Calculated properties

Calculations on a neutral missing Pt atom (V<sub>Pt</sub>) in Ti<sub>2</sub>Pt<sub>3</sub>Pd<sub>3</sub> [P6<sub>3</sub>/mmc, No. 194] (48-atom host supercell) with DFT (r2SCAN) yield a density of states within about 0.4 eV of the Fermi energy of 0.360 states/eV per atom.
Calculations on neutral antisite Bi on the Ca sublattice (Bi<sub>Ca</sub>) in Ca<sub>2</sub>GaBi<sub>4</sub> [I4/mmm, No. 139] (28-atom host supercell) with r2SCAN+SOC yield a density of states within about 0.4 eV of the Fermi energy of 0.424 states/eV per atom.
Calculations on TiTa<sub>5</sub> [P2<sub>1</sub>/m, No. 11] with DFT-PBEsol yield a density of states within about 0.4 eV of the Fermi energy of 1.427 states/eV per atom.
With GAM, we obtain for CuAuIn<sub>4</sub> [I422, No. 97] a density of states within about 0.4 eV of the Fermi energy of 0.373 states/eV per atom.
With HSE12s, we obtain for neutral antisite As on the Ga sublattice (As<sub>Ga</sub>) (next to 2 N) in Ga<sub>3</sub>B<sub>5</sub>N<sub>4</sub>As<sub>4</sub> [Cm, No. 8] (32-atom host supercell) a density of states within about 0.4 eV of the Fermi energy of 0.070 states/eV per atom.
Calculations on a neutral Zr-on-Cu antisite in Zr2CuAs4 [P-4m2] (28-atom cell) with hybrid DFT (HSE06) yield a density of states within about 0.4 eV of the Fermi energy of 0.255 states/eV per atom.
With SG4, we obtain for a neutral missing F atom (V<sub>F</sub>) in CaRhAsF [P4/nmm, No. 129] (32-atom host supercell) a density of states within about 0.4 eV of the Fermi energy of 0.474 states/eV per atom.
With DFT (r2SCAN), we obtain for Pd incorporated on the Ta sublattice (Pd<sub>Ta</sub>) in L12 TaRh<sub>3</sub> [Pm-3m, No. 221] (1 out of 8) a density of states within about 0.4 eV of the Fermi energy of 0.760 states/eV per atom.